[RPBE] Al self-interstitial diffusion along the Σ3 (112)[1-10] symmetric tilt GB in CsCl-type NiAl (remark: not checked against measurements; the defect's lowest form includes an antisite, and might come apart): ΔE_seg (reference: same defect in bulk NiAl, negative = segregation favored) = -1.29 eV
[r2SCAN meta-GGA] diffusion of the Al self-interstitial along the metastable form of the coincidence interface of NiAl(110) with N-terminated wurtzite AlN(000-1), matched at 8:11 surface cells, rotated by 12.4°, AlN strained by 3.7% and -2.7% (remark: this method missed its lab check; an idealized interface; the defect's lowest form includes an antisite, and might come apart; the clean interface may be only metastable): ΔE_seg (reference: same defect in bulk NiAl, negative = segregation favored) = -5.69 eV
[r2SCAN meta-GGA] diffusion of the Ni vacancy along the coincidence interface of NiAl(110) with Ru(0001), matched at 8:15 surface cells, rotated by 30°, Ru strained by -0.2% and -2.2% (remark: this method missed its lab check; an idealized interface): ΔE_seg (reference: same defect in bulk NiAl, negative = segregation favored) = -0.42 eV
[DFT (PBEsol)] diffusion of the Ni self-interstitial along the coincidence interface of NiAl(110) with bcc Ta(110), 2:3 coincidence cell, rotation angle 0°, Ta strained by 0.1% and 0.1% (remark: the same calculation in r2SCAN missed its lab check; an idealized interface): ΔE_seg (reference: same defect in bulk NiAl, negative = segregation favored) = -3.15 eV
[DFT (PBEsol)] diffusion of the Al self-interstitial along the coincidence interface of NiAl(110) with Si-terminated 3C-SiC(111), lattices matched 10:14 by surface cells, in-plane rotation 10.9°, SiC lattice strained to fit by 1.4% and -0.6% (remark: the same calculation in r2SCAN missed its lab check; an idealized interface; the defect's lowest form includes an antisite, and might come apart): ΔE_seg (reference: same defect in bulk NiAl, negative = segregation favored) = -3.74 eV